Relaxed structures from a DFT study of these cases:
- the reaction C4H9S* → C4H9* + S* at a full inhibitor layer of butanethiol (bound by BuSH → C4H9S* + H*; 5.1 per nm²) on bare C54-TiSi2(001)
- the reaction C4H9S* → C4H8 + SH* at a full inhibitor layer of butanethiol (bound by BuSH → C4H9S* + H*; 5.1 per nm²) on bare C54-TiSi2(001)

They can include metastable forms and reference structures, such as a clean host or a free molecule. Learned potentials proposed many of the starting structures, and made any amorphous part.

A slab (C28H72S8Si64Ti32), relaxed in r2SCAN+rVV10 with the first 48 atoms held:
204
Lattice="12.5473 0 0 -1.763 12.492 0 0 0 30" pbc="T T F"
Si 4.962 0.254 6
Ti 2.242 0.781 6
Si 12.07 1.307 6
Si 9.447 1.816 6
Ti 6.727 2.342 6
Si 4.008 2.869 6
Si 1.384 3.377 6
Ti 11.212 3.904 6
Si 8.493 4.43 6
Si 5.869 4.939 6
Ti 3.15 5.465 6
Si 0.43 5.992 6
Si 10.354 6.5 6
Ti 7.634 7.027 6
Si 4.915 7.553 6
Si 2.292 8.062 6
Ti -0.428 8.588 6
Si 9.4 9.115 6
Si 6.776 9.623 6
Ti 4.057 10.15 6
Si 1.338 10.676 6
Si -1.286 11.184 6
Ti 8.542 11.711 6
Si 5.822 12.238 6
Ti 0 0 8.127
Si 9.828 0.527 8.127
Si 7.204 1.035 8.127
Ti 4.485 1.562 8.127
Si 1.765 2.088 8.127
Si 11.689 2.596 8.127
Ti 8.97 3.123 8.127
Si 6.25 3.65 8.127
Si 3.627 4.158 8.127
Ti 0.907 4.684 8.127
Si 10.735 5.211 8.127
Si 8.112 5.719 8.127
Ti 5.392 6.246 8.127
Si 2.673 6.773 8.127
Si 0.049 7.281 8.127
Ti 9.877 7.808 8.127
Si 7.158 8.334 8.127
Si 4.534 8.842 8.127
Ti 1.815 9.369 8.127
Si -0.905 9.896 8.127
Si 9.019 10.404 8.127
Ti 6.299 10.931 8.127
Si 3.58 11.457 8.127
Si 0.956 11.965 8.127
Si -0.002 3.642 10.242
Si 6.325 7.259 10.218
Ti 3.593 7.788 10.229
Si 0.891 8.312 10.24
Si 5.28 9.848 10.23
Si 3.588 0.508 10.258
Si 0.947 1.037 10.256
Ti 10.783 1.556 10.306
Si 8.049 2.107 10.272
Si 5.46 2.563 10.292
Ti 2.694 3.156 10.302
Si 9.9 4.197 10.263
Ti 7.198 4.676 10.273
Si 4.477 5.181 10.291
Si 1.832 5.715 10.267
Ti -0.858 6.241 10.286
Si 8.915 6.817 10.311
Si 10.76 8.856 10.265
Ti 8.042 9.388 10.346
Si 2.778 10.425 10.312
Ti 0.021 10.942 10.333
Si 9.859 11.388 10.291
Si 7.303 12.01 10.256
Ti 4.561 12.462 10.409
Si 6.596 10.805 12.13
Si 11.5 0.167 12.319
Si 3.143 1.7 12.258
Si 10.237 2.997 12.321
Si -0.411 4.775 12.299
Si 6.574 5.958 12.293
Si 3.868 6.477 12.341
Si 2.755 8.983 12.262
Si 0.371 9.418 12.327
Ti 0.451 2.333 12.436
Ti 1.233 6.946 12.449
Si 11.071 7.575 12.375
Ti 5.698 8.45 12.396
Ti 8.552 0.925 12.485
Si 7.703 3.389 12.456
Ti 4.935 3.767 12.469
Si 2.237 4.516 12.525
Ti 9.405 5.543 12.482
Ti 10.351 10.047 12.495
Ti 2.293 11.691 12.473
Si -0.334 12.367 12.517
Si 8.355 8.139 12.602
Si 5.813 1.177 12.697
H 5.92 5.061 13.487
H 4.672 7.245 13.525
H 7.101 0.957 13.633
H 10.578 6.566 13.575
H 8.751 6.949 13.59
H 4.996 0.232 13.737
H 5.531 2.432 13.653
H 7.165 8.493 13.684
Si 8.268 11.424 13.652
S 4.079 10.027 13.773
S 3.328 3.783 14.432
S 0.684 11.514 14.415
S 8.533 4.342 14.464
S -0.146 2.004 14.679
S 0.608 6.586 14.7
H 3.389 9.365 14.739
S 9.421 9.972 14.922
S 9.37 0.555 14.956
H 7.184 6.304 15.031
H 3.215 1.18 15.189
H 11.576 4.225 15.226
H 4.571 5.729 15.163
H 5.48 11.917 15.198
H -0.465 8.626 15.398
H 10.397 12.102 15.543
C 3.711 5.186 15.559
C 7.644 5.492 15.598
H 2.841 5.848 15.555
H 1.279 8.731 15.6
C 2.722 0.333 15.669
C 0.416 8.075 15.745
C 11.79 3.316 15.791
H 7.044 1.852 15.942
C 6.168 12.387 15.901
H 1.734 0.664 15.994
C 10.302 11.138 16.049
H 6.851 4.921 16.09
H 9.456 6.541 16.052
H -1.241 10.719 16.147
H 10.842 2.934 16.185
H 2.744 11.938 16.494
C 7.278 1.046 16.65
H 0.974 4.308 16.571
C 8.653 6.031 16.599
H 6.543 11.624 16.589
C 1.76 12.283 16.838
C 0.228 3.587 16.921
H 4.883 4.01 16.935
H 6.32 0.694 17.044
C 3.999 4.661 16.955
H 9.123 5.194 17.131
H 7.565 7.825 17.067
H 0.775 2.671 17.174
C 0.279 7.659 17.201
H 3.167 4.037 17.297
H -0.636 7.068 17.316
H 1.25 11.406 17.25
H 8.614 11.662 17.275
H 9.105 1.895 17.412
C 9.639 11.303 17.402
H 4.255 1.689 17.545
H 1.106 6.987 17.458
H 5.014 6.459 17.567
C 8.03 6.991 17.605
H 12.22 0.768 17.704
C 8.127 1.585 17.796
H 7.301 3.583 17.82
C 3.683 0.84 17.935
H 11.517 5.014 17.93
C 4.221 5.802 17.943
H -0.565 9.503 17.931
H 9.577 10.34 17.921
H 3.314 6.417 17.985
H 1.183 9.413 18.045
H 9.866 8.043 18.058
H 2.694 1.237 18.192
C -0.46 4.112 18.176
H 7.229 6.481 18.152
C 0.265 8.83 18.176
C 10.419 12.308 18.246
H -1.089 11.969 18.344
H 8.317 0.772 18.508
C 7.465 2.753 18.511
H 11.353 3.37 18.517
C 9.065 7.52 18.588
H 6.492 2.464 18.917
H 1.263 5.155 18.977
H 3.585 12.388 18.968
H 9.523 6.699 19.149
C 4.349 0.283 19.186
H 8.078 3.122 19.335
C 0.531 4.407 19.293
H 5.51 4.738 19.324
C 4.575 5.303 19.337
H 8.629 8.215 19.308
H 10.554 0.408 19.547
C 11.576 0.029 19.626
H 1.083 3.504 19.57
C 0.15 8.377 19.625
H 2 11.951 19.603
H 3.794 4.641 19.722
H -0.764 7.801 19.784
H 0.993 7.738 19.901
H 4.45 1.046 19.96
H 4.693 6.127 20.043
H 12.153 0.749 20.209
H 0.036 4.786 20.19
H 9.777 11.585 20.189
H 0.136 9.226 20.312
